{"formula": "Sc-doped polar orthorhombic ZrO2 (Pca2₁) with Sc on 6.25% of cation sites and charge-compensating vacancies on 1.56% of O sites", "case": "+2% biaxial strain relative to the polar phase's (001) plane, lowest-energy orientation for this phase, one Zr30Sc2O63 SQS cell", "xc": "r²SCAN+rVV10", "mean qB(Sc) [e]": 2.12, "mean qB(Zr) [e]": 2.69, "mean qB(O) [e]": -1.35}
{"formula": "Sc-doped polar orthorhombic ZrO2 (Pca2₁) with Sc on 12.5% of cation sites and charge-compensating vacancies on 3.12% of O sites", "case": "zero stress, one Zr28Sc4O62 special quasirandom structure (SQS)", "xc": "r²SCAN+rVV10", "remark": "the polar phase is strongly distorted", "mean qB(Sc) [e]": 2.12, "mean qB(Zr) [e]": 2.68, "mean qB(O) [e]": -1.35}
{"formula": "Sc-doped polar orthorhombic HfO2 (Pca2₁) with Sc on 6.25% of cation sites and charge-compensating vacancies on 1.56% of O sites", "case": "(111) epitaxial film, -2% biaxial strain, alloy modeled by one Hf30Sc2O63 SQS", "xc": "r²SCAN+rVV10", "mean qB(Sc) [e]": 2.11, "mean qB(Hf) [e]": 2.72, "mean qB(O) [e]": -1.36}